H<sub>2</sub>O + GeH<sub>2</sub>(OH)(SiH<sub>3</sub>) reaction yielding H<sub>2</sub> + GeH(OH)<sub>2</sub>(SiH<sub>3</sub>) in water, non-ionized species at 1 mol·L⁻¹ in pure water, solvent not modeled explicitly; LC-ωPBE-D3(BJ)/SMD//B3LYP-D4 (remark: checked against only a few measurements); Gibbs free energy change for the reaction at 25 °C: -13.7 kJ/mol
wurtzite Al0.83Sc0.17N with La on 16.7% of the cation sites, stress-free, one quasi-random Al32Sc8La8N48 cell, single domain; DFT-HSE06 (remark: not checked against measurements); elastic stiffness coefficient c11 (Voigt notation): 236 GPa; elastic stiffness coefficient c12 (Voigt notation): 129 GPa; elastic stiffness coefficient c13 (Voigt notation): 112 GPa; elastic stiffness coefficient c33 (Voigt notation): 234 GPa; elastic stiffness coefficient c44 (Voigt notation): 68 GPa
(0001)-oriented β-Si<sub>3</sub>N<sub>4</sub> covered by NH<sub>2</sub> and NH species at respective areal densities of 6.0 and 6.0 per nm², etch step (*N)2(*NH)SiF + H2O(g) → (*N)2SiF(OH)···*NH2 (H2O adding across the Si-N back bond (to *NH); biaxially strained by -2%), periodic slab with a lateral area of 1.44 nm²; r²SCAN+rVV10 (remark: not checked against measurements); adsorption energy ΔE<sub>ads</sub> of the unreacted species (more negative = more strongly bound): -0.46 eV; energy of the product state with respect to the non-interacting reactants: 0.59 eV
an extra Li atom in amorphous AlN, charge +1, mean over cells; DD-PBE0 on r²SCAN geometries (remark: not checked against measurements; a learned potential made the glass); barrier for 10 Å migration out of its deepest site: 1.95 eV
a-TiO<sub>2</sub> with an OH site density of 4.1 sites/nm², reaction O-H* + Ru(EtCp)2 → O-Ru(EtCp)* + EtCpH (Ru(EtCp)2 = bis(ethylcyclopentadienyl)ruthenium) at a full inhibitor layer of acetic acid (bound by AcOH + OH* → C2H3O2* + H2O; 4.1 per nm²), less one molecule per cell,, lateral cell area: 1.46 nm²; r²SCAN+rVV10 (remark: not checked against measurements; one patch of a glass that a learned potential made); reaction energy to the adsorbed products, relative to the separated reactants: -0.28 eV
InGaZnO<sub>4</sub> [P2/m, No. 10], oxygen vacancy adjacent to zinc on the gallium site (VO–ZnGa), cation-ordered supercell, global-minimum configuration found per charge state; DFT-HSE06 (remark: not checked against measurements); (1+/1−) thermodynamic transition level above the valence band edge: 2.96 eV; pressure coefficient of the (+1/-1) charge transition level with respect to the valence band edge: -23 meV/GPa; pressure coefficient of the (+1/-1) transition level relative to the conduction band, as depth below the CBM: 46 meV/GPa
gas-phase ion-pair formation e⁻ + Htfac → CH3C(O)CHCCF3⁺ (as loosely held pieces) + OH⁻ + e⁻, parent molecule: trifluoroacetylacetone (enol); B2GP-PLYP-D3(BJ)//ωB97X-D3(BJ) (remark: not checked against measurements); reaction threshold energy from thermochemistry at 0 K: 10.80 eV
amorphous Al<sub>2</sub>O<sub>3</sub> on an amorphous SiO<sub>2</sub> substrate, O atom (bonded to 4 Al at 1.80 to 2.25 Å; 4.6 Å from the defect's centre; 1.3 Å into the amorphous Al2O3 from the interface) at an O vacancy (charge 0; 0.5 Å into the amorphous SiO2 from the interface) in a stack; HSE06 ΔSCF (remark: atoms' shifts narrowly missed their lab check; one small model of the interface); O 1s CLS vs. the same atom with the defect absent: 0.10 eV
monolayer SnTe in the SnS structure, biaxial strain of +1%, optimized from a polar starting geometry; PBEsol with spin-orbit coupling (remark: not checked against measurements; it has no polar well); VBM relative to the vacuum level above (at 0.80 of the way from Γ to Y): -4.077 eV; conduction band minimum at 0.83 of the way along Γ–Y relative to the top vacuum level: -3.581 eV
loss of one H atom from adsorbed CH<sub>3</sub>CH(CH<sub>3</sub>)NCHCH<sub>3</sub> to the Al/Ni-terminated NiAl(110) surface, leaving CH<sub>3</sub>CH(CH<sub>3</sub>)NCCH<sub>3</sub>* and H*; rev-vdW-DF2 (remark: this method missed its lab check); barrier height from the adsorbed reactant to the transition state: 0.57 eV; TS energy vs. gas-phase reactant: -0.43 eV
amorphous In-Zn oxide (In:Zn = 1:3), O atom (bonded to 4 Zn; 2.74 Å from the defect) at interstitial H (charge -1; as H on metal; nearest metals Zn at 1.7 Å, Zn at 1.7 Å, In at 2.6 Å, Zn at 2.8 Å and Zn at 3.0 Å); DFT-r2SCAN (remark: not checked against measurements; a learned potential made the glass; usually not the lowest form at this charge; includes a lasting rearrangement of the glass; without the cell's charged background, about 0.2 eV higher per unit of positive charge; with the core hole its sign may differ); ΔE<sub>B</sub>(O 1s, initial state) with respect to the pristine-film O average: 0.04 eV; initial-state ΔBE(O 1s) vs. the same atom without the defect: -0.27 eV
the gas-phase reaction Ti(nBu)(NMe2)3 → Ti(NMe2)3 + nBu; a collision-limit estimate on r²SCAN-D4//PBE0-D3(BJ) (remark: not checked against measurements); upper limit of log10 k∞ (k∞ in s⁻¹) at 200 °C: -6.9; upper limit of log10 k∞ (k∞ in s⁻¹) at 300 °C: -2.1; upper limit of log10 k∞ (k∞ in s⁻¹) at 400 °C: 1.2
rock salt AlN with Sc on 58.3% of the cation sites, stress-free, one quasi-random Sc28Al20N48 cell; r²SCAN+rVV10; volume/cation: 20.24 Å^3
F added to a threefold-coordinated Si atom (bonded to three O) near the interface of SiO<sub>2</sub> with the polar surfaces of 4H-SiC, 4.6 Å inside the amorphous SiO<sub>2</sub> layer from interface 1, which it forms with the Si face ((0001)) of 4H-SiC; HISS (remark: one site in one model; the site was built around H, so may be tight; a lower structure may be missing; not checked against measurements); reaction energy ΔE for passivation with F<sub>2</sub> molecules as the atom reservoir (ΔE < 0 if exothermic, E<sub>F</sub> at midgap in 4H-SiC): -5.82 eV; passivation reaction energy (negative if exothermic) from HF, releasing 1/2 H2 (Fermi level at mid-gap of 4H-SiC): -2.78 eV
hexagonal La<sub>2</sub>O<sub>3</sub> [P-3m1, No. 164], interstitial nickel (Ni<sub>i</sub>), using elemental reference phases for the atomic chemical potentials; rev-vdW-DF2 with HSE06 band edges (remark: a lower state may be missing; not checked against measurements); defect formation energy at mid-gap: 2.88 eV; q minimizing the formation energy E<sub>f</sub>(q) at E<sub>F</sub> = E<sub>g</sub>/2 above the VBM: 0.00 e
fluorine substituting for oxygen in amorphous In<sub>2</sub>O<sub>3</sub>, n-type limit (E<sub>F</sub> at the CBM), ½F<sub>2</sub> and ½O<sub>2</sub> reservoirs, O site with pre-defect bonds to In of 2.17, 2.18, 2.29 and 2.37 Å; DD-PBE0 (remark: a learned potential made the glass; not checked against measurements; one site in one model); formation energy at charge +1: -2.00 eV; formation energy at charge -1: 0.47 eV